First-principles data

Compound	Symmetry	Case	Functional	Calculated band gap [eV]
ZnBe2O3	Cc	-	GW (G0W0@r²SCAN)	6.57
Cs<sub>2</sub>ICl	R-3m	-	hybrid DFT (HSE06)	5.42
Mo<sub>2</sub>O<sub>5</sub>Cl<sub>2</sub>	C2/m	-	r²SCAN+D4	2.25
TlSbF<sub>8</sub>	P-1	-	hybrid DFT (HSE06)	5.01
CaUO<sub>4</sub>	R-3m	non-spin-polarized	DFT (r2SCAN)	2.51
Na2Sn2S3	C2/c	-	hybrid DFT (HSE06)	1.47
Tl<sub>2</sub>Zn<sub>3</sub>S<sub>4</sub>	C222	-	hybrid DFT (HSE06)	2.44
LiPN<sub>2</sub>	I-42d	-	hybrid DFT (HSE06)	5.14
Lu<sub>2</sub>HfO<sub>4</sub>I<sub>2</sub>	I4/mmm	-	hybrid DFT (HSE06)	3.98
CsSrH<sub>3</sub>	Pm-3m	-	hybrid DFT (HSE06)	3.83
CuAl2Te3I	Cm	-	HSE06+D3	2.02
B1 LaN	-	-	hybrid DFT (HSE06)	0.73
Ba<sub>2</sub>OsH<sub>6</sub>	Fm-3m	-	hybrid DFT (HSE06)	3.10
ThZrIr<sub>2</sub>Sb<sub>2</sub>	I-42d	-	r²SCAN+D4	1.19
YNi<sub>2</sub>	Fd-3m	-	DFT (r2SCAN)	0.00
Li2LaGaSe4	I-42m	-	r²SCAN+rVV10	2.02